{"formula": "LuRhF7", "sg": "P21", "xc": "r²SCAN", "mean Bader charge on lutetium atoms [e]": 2.42, "mean Bader charge on rhodium atoms [e]": 2.08, "mean Bader charge on fluorine atoms [e]": -0.64}
{"formula": "SrTi2Nb2O6", "sg": "P4/mmm", "xc": "r2SCAN+U", "mean Bader charge on strontium atoms [e]": 1.67, "mean Bader charge on titanium atoms [e]": 1.97, "mean Bader charge on niobium atoms [e]": 1.20, "mean Bader charge on oxygen atoms [e]": -1.34}
{"formula": "PtCuAu14", "sg": "Amm2", "xc": "r²SCAN", "mean Bader charge on platinum atoms [e]": -0.19, "mean Bader charge on copper atoms [e]": 0.44, "mean Bader charge on gold atoms [e]": -0.02}
{"formula": "triclinic NpFrF6", "sg": "P-1", "xc": "r2SCAN+U", "mean Bader charge on francium atoms [e]": 0.97, "mean Bader charge on neptunium atoms [e]": 3.04, "mean Bader charge on fluorine atoms [e]": -0.67}
{"formula": "monoclinic Mg2Fr2S3", "sg": "C2/m", "xc": "r2SCAN+rVV10", "mean Bader charge on francium atoms [e]": 0.79, "mean Bader charge on magnesium atoms [e]": 1.67, "mean Bader charge on sulfur atoms [e]": -1.64}
{"formula": "hexagonal Ag5Ca3", "sg": "P-62m", "xc": "r²SCAN", "mean Bader charge on calcium atoms [e]": 1.38, "mean Bader charge on silver atoms [e]": -0.83}
{"formula": "LaGd(PO4)2", "sg": "I-4m2", "xc": "r²SCAN", "mean Bader charge on lanthanum atoms [e]": 2.28, "mean Bader charge on gadolinium atoms [e]": 2.30, "mean Bader charge on phosphorus atoms [e]": 3.87, "mean Bader charge on oxygen atoms [e]": -1.54}
{"formula": "BaYbAsBr", "sg": "R3m", "xc": "r2SCAN+rVV10", "mean Bader charge on barium atoms [e]": 1.30, "mean Bader charge on ytterbium atoms [e]": 1.47, "mean Bader charge on arsenic atoms [e]": -1.88, "mean Bader charge on bromine atoms [e]": -0.88}
{"formula": "hexagonal Al3AuNiCoZr3", "sg": "P-6", "xc": "r²SCAN", "mean Bader charge on zirconium atoms [e]": 1.52, "mean Bader charge on cobalt atoms [e]": -2.03, "mean Bader charge on nickel atoms [e]": -3.02, "mean Bader charge on gold atoms [e]": -2.55, "mean Bader charge on aluminum atoms [e]": 1.02}
{"formula": "triclinic Co2La7SrLiO16", "sg": "P1", "xc": "r2SCAN+U", "mean Bader charge on lithium atoms [e]": 0.89, "mean Bader charge on strontium atoms [e]": 1.59, "mean Bader charge on lanthanum atoms [e]": 2.11, "mean Bader charge on cobalt atoms [e]": 1.60, "mean Bader charge on oxygen atoms [e]": -1.28}
{"formula": "C4H5DyN2O7S", "sg": "P21/c", "xc": "r2SCAN+rVV10", "mean Bader charge on dysprosium atoms [e]": 2.32, "mean Bader charge on carbon atoms [e]": 0.93, "mean Bader charge on oxygen atoms [e]": -1.37, "mean Bader charge on nitrogen atoms [e]": -1.33, "mean Bader charge on hydrogen atoms [e]": 0.42, "mean Bader charge on sulfur atoms [e]": 4.09}
{"formula": "MgMn4O4F6", "sg": "P1", "xc": "r2SCAN+U", "mean Bader charge on magnesium atoms [e]": 1.79, "mean Bader charge on manganese atoms [e]": 1.92, "mean Bader charge on oxygen atoms [e]": -1.18, "mean Bader charge on fluorine atoms [e]": -0.80}
{"formula": "orthorhombic strontium sulfate", "sg": "Cmcm", "xc": "r²SCAN", "mean Bader charge on strontium atoms [e]": 1.72, "mean Bader charge on sulfur atoms [e]": 4.09, "mean Bader charge on oxygen atoms [e]": -1.45}
{"formula": "hexagonal BiRhDy", "sg": "P-62m", "xc": "r²SCAN", "mean Bader charge on dysprosium atoms [e]": 1.57, "mean Bader charge on rhodium atoms [e]": -1.19, "mean Bader charge on bismuth atoms [e]": -0.38}
{"formula": "orthorhombic AlZnCu2Sr2", "sg": "Ibam", "xc": "r²SCAN", "mean Bader charge on strontium atoms [e]": 1.23, "mean Bader charge on copper atoms [e]": -1.60, "mean Bader charge on zinc atoms [e]": -0.18, "mean Bader charge on aluminum atoms [e]": 0.91}
{"formula": "orthorhombic Pt3RhV2", "sg": "Pmm2", "xc": "r²SCAN", "mean Bader charge on vanadium atoms [e]": 1.27, "mean Bader charge on rhodium atoms [e]": -0.43, "mean Bader charge on platinum atoms [e]": -0.70}